Crystal & Space group & System & Functional & Remark & Result & observed \\
\hline
Rb2CuTaSe4 & P-1 & - & DFT (r2SCAN) & - & lattice constant a 5.759 Å; lattice constant b 7.612 Å; lattice constant c 12.76 Å & - \\
Ga8PAs7 & Pmm2 & neutral As-on-Ga antisite (site 5 of 5), 32-atom cell & DFT (r2SCAN) & - & mean outward shift of the defect site's first shell of neighbours 0.134 Å; largest shift of a host atom 0.157 Å & - \\
Ca6InO8 & Fm-3m & neutral O vacancy (5-fold site), 30-atom cell & DFT (PBEsol) & - & density of states within about 0.4 eV of the Fermi level 0.000 states/eV per atom & - \\
double perovskite MgLa$_{2}$GeO$_{6}$ & - & magnesium-site copper (CuMg), 1 in 4 & SevenNet-0 (machine-learned potential) & - & substitution energy 4.72 eV & - \\
Cr$_{3}$C$_{2}$ & Cmcm & chromium-site manganese (MnCr) (site 1 of 2), 1 in 18 & HSE03+SOC & - & density of states within about 0.4 eV of the Fermi level 0.572 states/eV per atom & - \\
Ag$_{8}$Cu & - & (001) film, about 11 Å thick ({311} on the underlying cubic axes), with Zn for the outermost Ag & AM05 & - & density of states within about 0.2 eV of the Fermi level 0.341 states/eV per atom & - \\
Zr$_{4}$NbN$_{4}$ (100) surface & I4/m & 14.1 Å film & DFT (r2SCAN) & - & surface energy 2.16 J/m² & - \\
InGa$_{2}$P$_{2}$As & Pmm2 & arsenic-site sulfur (SAs) (next to 4 Ga), 1 in 4 & SCAN+rVV10 & doubtful: it includes the strain energy of another functional's geometry & substitution energy 0.31 eV & - \\
Sn4PtS8Se2 & P3m1 & Bi substituting for Se (next to 3 Pt), 1 in 6 & DFT (PBEsol) & - & calculated gap between filled and empty levels 0.000 eV & - \\
Ti$_{2}$InS & R3m & - & DFT (PBEsol) & - & density of states within about 0.2 eV of the Fermi level 0.783 states/eV per atom; mean Fermi velocity 2.606 10⁵ m/s; shear modulus (Hill average) 64.57 GPa; Young's modulus (Hill average) 162.3 GPa; elastic constant C11 184.2 GPa; elastic constant C12 61.76 GPa & - \\
La$_{2}$InGe (010) surface & Amm2 & 4.6 Å film & DFT (PBEsol) & doubtful & density of states within about 0.2 eV of the Fermi level 1.268 states/eV per atom & - \\
LaYLu2O6 & Pmn21 & - & hybrid DFT (HSE06) & - & calculated band gap 6.41 eV & - \\
Y6CoBr10 & P-1 & (001) surface, 8.4 Å film & HISS & - & magnetic moment 0.06 μB per atom & - \\
SrMgHfPt$_{2}$ (100) surface & I$\bar{4}$m2 & 8.7 Å film & r2SCAN+SOC & - & work function 3.35 eV & - \\
Zr$_{4}$N & Cmce & - & PET-OMat-S (machine-learned potential) & - & volume 19.5 Å³ per atom & - \\
SnGe$_{7}$S$_{2}$Se$_{4}$Te$_{2}$ & I4mm & - & PET-OMat-S (machine-learned potential) & doubtful: the cell and its end members may not have kept one structure & energy of mixing from Sn4SSe2Te and Ge4SSe2Te in the P4mm structure -3.811 meV/atom & - \\
EuHg$_{3}$ & P6$_{3}$/mmc & - & DFT (PBEsol) & not the ground state & lattice constant a 6.693 Å; lattice constant c 5.030 Å; density 12.83 g/cm³; mean distance to the nearest neighbour 3.149 Å; shortest distance between two atoms 3.126 Å & a = 6.794, c = 5.074 Å (Ni3Sn type) \\
PdAgTl$_{2}$Cl$_{6}$ & Fm$\bar{3}$m & thallium-site lead (PbTl), 1 in 8 & HISS & - & density of states within about 0.4 eV of the Fermi level 0.240 states/eV per atom & - \\
Pd$_{3}$Ni$_{2}$ (110) surface & C2/c & 8.2 Å film & DFT (PBEsol) & - & density of states within about 0.2 eV of the Fermi level 1.601 states/eV per atom; spin polarisation near the Fermi level -72.70 %; largest spin moment on one atom 0.952 μB & - \\
Pt$_{2}$Ni$_{3}$Al$_{5}$ & P4/mmm & - & SevenNet-0 (machine-learned potential) & - & formation energy -0.79 eV per atom & - \\
In2BiSe & C2/m & - & hybrid DFT (HSE06) & - & calculated band gap 0.00 eV & - \\
CuSn4 & P4/nbm & (101) surface, 4.3 Å film & DFT-LDA & - & density of states within about 0.2 eV of the Fermi level 0.429 states/eV per atom & - \\
ZrIrPtZn & I$\bar{4}$m2 & - & DFT (r2SCAN) & - & lattice constant a 4.141 Å; lattice constant c 7.428 Å & - \\
PbSi5Ge6 & P3m1 & - & DFT (PBEsol) & - & density of states within about 0.4 eV of the Fermi level 0.183 states/eV per atom & - \\